Simulation summary

PBEsol run on amorphous SiO2 with 4.1 OH per nm², band of the twist of CH2 bonded to C and Si (mixed with the rock of CH3 bonded to C; the lower in wavenumber of 2 such; one mode per cell) at the reacting site after the step O-H* + Si(nPr)(OMe)3 → O-Si(nPr)(OMe)2* + MeOH, 1.5 nm² cell (remark: not checked against measurements; one small patch, and a learned potential made the glass; the product may have lower forms; rough, from few k-points) finished: infrared intensity (per cell, summed over both in-plane directions) = 6.9 km/mol
PBEsol run on AlN(10-10) fully covered with Al–NH2 and N–H groups (one adsorbate per top-layer Al or N), band of the symmetric N-H stretch of weakly hydrogen-bonded NH2 bonded to Al (2 modes per cell) at the reacting site before the step N-H* + SiMe3(NMe2) → N-SiMe3* + HNMe2, 0.9 nm² surface cell (remark: not checked against measurements) finished: infrared intensity (per cell, field normal to the surface) = 0.1 km/mol
PBEsol run on clean GaN(10-10), band of the bend of NH bonded to three Ga (2 modes per cell) at the reacting site after the step H2O(g) → OH* + H* (at two bonded surface atoms (bare Ga and bare N)), 1.3 nm² surface cell (remark: not checked against measurements; the product may have lower forms; rough, from few k-points) finished: infrared intensity (per cell, summed over both in-plane directions) = 210 km/mol
rev-vdW-DF2 run on amorphous Si3N4 with 4.3 F and 4.3 NH per nm², band of the Si-F stretch of F bonded to Si (mixed with the Si-N stretch of NH bonded to two Si; motion of the slab's own bonds; the higher in wavenumber of 2 such; 2 modes per cell), 1.2 nm² cell (remark: not checked against measurements; one small patch, and a learned potential made the glass) finished: infrared intensity (per cell, field normal to the surface) = 120 km/mol